hybrid DFT (HSE06) run on SrCuScTe3 (space group Cmcm) finished: E_form = -1.32 eV/atom
DFT (r2SCAN) run on LaYMg4 (space group F-43m) finished: logarithmic moment ω_log of the Eliashberg spectral function at the r2SCAN level = 10.4 meV, defect-free London length λ_L with the r2SCAN functional = 77 nm, ξ_clean (r²SCAN) = 70 nm, superconducting gap variation over the Fermi surface (r2SCAN) = 21 %, λ_ep⟨(ħω)²⟩ with the r²SCAN functional = 151 meV²
strained cells' levels (r²SCAN, without spin-orbit coupling) run on Au₂BaS₂ (space group I4₁/amd) finished: deformation potential constant E_1 for electrons = 1.8 eV
vdW-DF-cx run on 1T-palladium ditelluride finished: E_form = -0.34 eV/atom; vs measured: formation enthalpy = -75.75 kJ/mol (298.15 K, solution calorimetry)